First-principles data

Compound; Symmetry; Functional; Remark; Harmonic average of the effective mass of holes over crystal directions [mₑ]
CuAgB2Se4; I-4; r²SCAN; doubtful; 0.551